Task: estimate the r²SCAN+rVV10 result for a surface Ta atom (bonded to 10 Ta, and to 2 C and 2 O of the adsorbate; level with the adsorbate-free surface's top heavy atom; one of 2 alike) beside the adsorbed product of the step W(CO)5* → W(CO)4* + CO* (earlier: W(CO)6 dissociates at its bond to CO) on bare Ta(110) (coverage 0.81 per nm²) (remark: the product may have lower forms).
Answer: shortest bond length Ta-Ta 2.80 Å, longest bond length Ta-Ta 3.65 Å, shortest bond length Ta-C (to the adsorbate) 2.21 Å, longest bond length Ta-C (to the adsorbate) 2.22 Å, shortest bond length Ta-O (to the adsorbate) 2.21 Å and longest bond length Ta-O (to the adsorbate) 2.23 Å